Computed values

DD-PBE0 on r²SCAN geometries gives an extra Al atom in amorphous Zn2SiO4 (Fermi level at mid-gap) (remark: not checked against measurements; a learned potential made the glass) a minimum-energy charge state q of 3 e. r²SCAN gives layered hexagonal (held flat) GaN with Lu on 16.7% of the cation sites (clamped to the wurtzite phase's (0001) plane at +2% biaxial strain, one quasi-random Ga40Lu8N48 cell) (remark: the same calculation in HSE06 missed its lab check) a calculated electronic band gap (counting any defect levels) of 1.77 eV.